Computed values

crystal, symmetry, case, functional, remark, result
Rh₅NiIn₆, "P2/m, monoclinic", -, HSE06, doubtful: it includes the strain energy of another functional's geometry, E_form -0.57 eV per atom
Cs2ThI6, Fm-3m, "(111) surface, 20.6 Å film", HSE06, -, calculated smallest direct gap 4.108 eV
LuSc₅Se₄S₄, "P1̄, triclinic", -, r2SCAN, -, electronic density of states near the Fermi level (within about 0.4 eV) 0.308 states/eV per atom; mixing enthalpy with respect to C2/m Sc₃Se₂S₂ and C2/m Lu₃Se₂S₂ -0.649 meV/atom
Sc₄Au₃In, "R3̄m, rhombohedral", -, r2SCAN, -, E_form -0.79 eV per atom
TaRu₅Si₄, "P4/mmm, tetragonal", -, HLE17, doubtful, electronic density of states near the Fermi level (within about 0.2 eV) 0.365 states/eV per atom
tin disulfide, -, 2D slab, HSE06@PBE, -, calculated electronic band gap 2.45 eV
ordered AlAs₀.₂₅Sb₀.₇₅, "P3m1, trigonal", "(112̄0) slab, 10.6 Å thick film", PBEsol+D3(BJ), doubtful: it includes the strain energy of another functional's geometry, specific surface energy 0.79 J/m^2
Rb₂H₂Te, "C2/c, monoclinic", "(010) slab, 5.9 Å thick film", LDA, doubtful: it includes the strain energy of another functional's geometry, specific surface energy 0.23 J/m^2
Cs₅AgBr₄, "I4/mmm, tetragonal", -, TM, -, calculated electronic band gap 1.49 eV
NiAs-type SnCu, -, "Au(Sn) defect, site fraction 1/16", HSE06, doubtful: it includes the strain energy of another functional's geometry, substitutional energy 0.39 eV
Ga3AlSe2S2, P3m1, "neutral Ga-on-Se antisite (site 1 of 2), 32-atom cell, from the pure elements", LDA, doubtful: it includes the strain energy of another functional's geometry, formation energy E_f 2.96 eV
Co₂AsTe₂, "P6₃/mmc, hexagonal", "2D slab, 1 layer thick", r2SCAN+D3(BJ), -, electronic density of states near the Fermi level (within about 0.2 eV) 0.445 states/eV per atom
RbScS₂, "R3̄m, rhombohedral", "(112̄0) slab, 5.7 Å thick film", HISS, doubtful: it includes the strain energy of another functional's geometry, specific surface energy 0.65 J/m^2
V₄Cr₅, "I4/mmm, tetragonal", "(110) slab, 18.3 Å thick film", HISS, -, electronic density of states near the Fermi level (within about 0.2 eV) 0.600 states/eV per atom
CsVS₂, "C2/c, monoclinic", "(100) slab, 10.2 Å thick film", r2SCAN, doubtful, spin polarisation in the vicinity of the Fermi level 8.03 %
Cu₃VS₂Te₂, "Cmm2, orthorhombic", "Vac(Cu)⁰ defect (site 1 of 2), 32 atoms per supercell", PBEsol+DMFT, -, maximum long-time d-shell magnetic moment in the paramagnetic phase 0.053 Bohr magnetons; max. d-shell μ_inst 1.796 Bohr magnetons
Sc₅CO₅, "C2/m, monoclinic", "(100) slab, 14.2 Å thick film", HSE06, -, work function 2.07 eV
ordered Mg₀.₂Hg₀.₆Zn₀.₂Te, "R3m, rhombohedral", "(112̄0) slab, 4.5 Å thick film", MACE-MPA-0+D3(BJ) (machine-learned potential), -, specific surface energy 0.29 J/m^2
CaIr₂Si, "I4₁/amd, tetragonal", "Pb(Si) defect, site fraction 1/8", BEEF-vdW, -, electronic density of states near the Fermi level (within about 0.4 eV) 0.470 states/eV per atom
FeBiO₄, "Cmmm, orthorhombic", "V(Bi)⁰ defect, 24 atoms per supercell", r2SCAN, -, electronic density of states near the Fermi level (within about 0.4 eV) 0.230 states/eV per atom; spin polarisation in the vicinity of the Fermi level 24.13 %; net spin magnetic moment per cell 14.97 Bohr magnetons; largest atomic spin magnetic moment 3.133 Bohr magnetons
Nb₅Al, "Cmmm, orthorhombic", "(010) slab, 13.6 Å thick film", HSEsol, -, electronic density of states near the Fermi level (within about 0.2 eV) 0.724 states/eV per atom
ordered AgGa₀.₅Al₀.₅O₂, "I4̄, tetragonal", -, r2SCANh, -, calculated max. energy gap near EF 1.712 eV; calculated energy of the lowest unoccupied state relative to the highest occupied state 1.712 eV
Na₆Ca₃Ge₃Se₂Br₁₆, "P1, triclinic", two solute atoms far from each other, r2SCAN, -, calculated max. energy gap near EF 1.627 eV; calculated energy of the lowest unoccupied state relative to the highest occupied state 1.627 eV
Sc₅Ni₂Sn, "Fmmm, orthorhombic", "Co(Ni) defect, site fraction 1/8", HSE06, -, electronic density of states near the Fermi level (within about 0.4 eV) 0.682 states/eV per atom